DFT results

According to HSE06 on r²SCAN geometries, an O atom (bonded to 3 In and 1 Zn; 3.52 Å from the defect) at interstitial H (charge +1; as a hydroxyl; nearest metals Zn at 2.4 Å, In at 2.5 Å, Zn at 2.6 Å, In at 2.7 Å and Zn at 2.7 Å) in In-Zn-O in the amorphous phase (In:Zn at. ratio 1:1) (remark: such values missed their lab check; a learned potential made the glass; includes a lasting rearrangement of the glass) has a quadrupole coupling C_Q of ¹⁷O of -1.72 MHz. According to DFT (r2SCAN), an O atom (bonded to 2 In and 1 Ga; to 2 In and 2 Ga without the defect; 3.01 Å from the defect) at interstitial H (charge -1; as a hydroxyl; nearest metals Ga at 2.3 Å, Ga at 2.4 Å, Ga at 3.0 Å, Ga at 3.0 Å and Ga at 3.1 Å) in reduced-density amorphous InGaZnO4 (ρ = 5.53 g cm⁻³) (remark: such values missed their lab check; a learned potential made the glass; metals trap two of the electrons, and in HSE06 such forms are almost never as stable as charge +1; includes a lasting rearrangement of the glass; the sign means little, as η is near 1) has a quadrupole coupling C_Q of ¹⁷O of 3.03 MHz and a field-gradient asymmetry η of 0.95. According to HSE06 on r²SCAN geometries, an O atom (bonded to 2 Ga and 1 Zn at 1.80 to 1.95 Å) in amorphous multicomponent oxide with In, Ga and Zn cations in a mole ratio of 3:1:1 (defect-free, melt-quenched sample 2) (remark: such values missed their lab check; a learned potential made the glass) has a quadrupole coupling C_Q of ¹⁷O of 4.97 MHz. According to HSE06 on r²SCAN geometries, an O atom (bonded to 2 In and 2 Zn; to 2 In and 1 Zn without the defect; 3.66 Å from the defect) at interstitial H (charge +1; as a hydroxyl; nearest metals Zn at 2.4 Å, In at 2.7 Å, In at 2.7 Å, In at 2.7 Å and Ga at 3.4 Å) in amorphous In-Ga-Zn oxide (In:Ga:Zn = 3:1:2) (remark: such values missed their lab check; a learned potential made the glass) has a quadrupole coupling C_Q of ¹⁷O of -2.60 MHz. According to HSE06 on r²SCAN geometries, an O atom (bonded to 4 In; 3.09 Å from the defect) at an O vacancy (charge +2; the missing O was bonded to 4 In; nearest metals In at 2.2 Å, In at 2.4 Å, In at 2.4 Å, In at 2.7 Å and In at 4.0 Å) in glassy In2O3 (remark: such values missed their lab check; a learned potential made the glass) has a quadrupole coupling C_Q of ¹⁷O of -1.75 MHz. At the LAK on r²SCAN geometries level, an O atom (bonded to 1 In and 2 Ga; 2.82 Å from the defect) at interstitial H (charge -1; as H on metal; nearest metals Ga at 1.6 Å, Ga at 2.4 Å, Zn at 2.5 Å, Zn at 3.0 Å and In at 3.5 Å) in amorphous multicomponent oxide with In, Ga and Zn cations in a mole ratio of 2:2:1 (remark: such values missed their lab check; a learned potential made the glass; usually not the lowest form at this charge; includes a lasting rearrangement of the glass) shows a quadrupole coupling C_Q of ¹⁷O of 5.20 MHz. According to LAK on r²SCAN geometries, an O atom (of a hydroxyl; neighbours In at 2.17 Å (which has 6 O), In at 2.25 Å (6 O), In at 2.29 Å (6 O); H at 0.967 Å; 0.97 Å from the defect) at interstitial H (charge +1; as a hydroxyl; nearest metals In at 2.7 Å, In at 2.7 Å, In at 2.8 Å, In at 3.2 Å and Ga at 3.4 Å) in amorphous multicomponent oxide with In, Ga and Zn cations in a mole ratio of 2:1:1 (remark: such values missed their lab check; a learned potential made the glass) has a quadrupole coupling C_Q of ¹⁷O of -7.00 MHz and a field-gradient asymmetry η of 0.42. At the HSE06 on r²SCAN geometries level, an O atom (bonded to 3 In and 1 Zn; 2.36 Å from the defect) at interstitial H (charge -1; as H on metal; nearest metals In at 1.9 Å, In at 1.9 Å, Zn at 2.7 Å, In at 3.2 Å and In at 3.3 Å) in amorphous multicomponent oxide with In, Ga and Zn cations in a mole ratio of 3:2:1 (remark: such values missed their lab check; a learned potential made the glass; usually not the lowest form at this charge) shows a quadrupole coupling C_Q of ¹⁷O of -1.92 MHz. At the HSE06 on r²SCAN geometries level, an O atom (bonded to 2 In, 1 Ga and 1 Zn at 1.90 to 2.36 Å) in amorphous In-Ga-Zn oxide (In:Ga:Zn = 1:1:4) (defect-free, quenched sample 4) (remark: such values missed their lab check; a learned potential made the glass) shows a quadrupole coupling C_Q of ¹⁷O of -2.96 MHz. At the DFT (r2SCAN) level, an O atom (bonded to 1 In and 3 Zn; 3.97 Å from the defect) at interstitial H (charge -1; as H on metal; nearest metals In at 1.8 Å, In at 1.9 Å, Zn at 2.2 Å, Zn at 2.9 Å and Zn at 3.2 Å) in amorphous multicomponent oxide with In, Ga and Zn cations in a mole ratio of 1:1:2 (remark: such values missed their lab check; a learned potential made the glass; usually not the lowest form at this charge; includes a lasting rearrangement of the glass) shows a quadrupole coupling C_Q of ¹⁷O of 4.21 MHz and a field-gradient asymmetry η of 0.47. According to DFT (r2SCAN), an O atom (neighbours Ga at 1.86 Å (which has 4 O), Ga at 1.99 Å (4 O), Zn at 2.00 Å (4 O), In at 2.38 Å (5 O); 2.38 Å from the defect) at an O vacancy holding one H (charge +1; as H on metal; the missing O was bonded to 2 In and 1 Ga; nearest metals Ga at 1.8 Å, In at 2.1 Å, In at 2.2 Å, Ga at 3.1 Å and Ga at 3.2 Å) in amorphous multicomponent oxide with In, Ga and Zn cations in a mole ratio of 1:3:2 (remark: such values missed their lab check; a learned potential made the glass) has a quadrupole coupling C_Q of ¹⁷O of -2.95 MHz and a field-gradient asymmetry η of 0.54. At the LAK on r²SCAN geometries level, an O atom (bonded to 1 In and 2 Ga; 3.63 Å from the defect) at interstitial H (charge +1; as a hydroxyl; nearest metals Ga at 2.3 Å, Zn at 2.4 Å, Ga at 2.5 Å, Zn at 2.7 Å and Ga at 2.9 Å) in amorphous multicomponent oxide with In, Ga and Zn cations in a mole ratio of 1:2:1 (remark: such values missed their lab check; a learned potential made the glass) shows a quadrupole coupling C_Q of ¹⁷O of 6.36 MHz. According to r²SCAN with semicore states, an O atom (bonded to 2 In and 2 Zn at 2.07 to 2.11 Å) in In-Zn-O in the amorphous phase (In:Zn at. ratio 2:1) (defect-free, melt-quenched sample 2) (remark: such values missed their lab check; a learned potential made the glass; the sign means little, as η is near 1) has a quadrupole coupling C_Q of ¹⁷O of -3.18 MHz.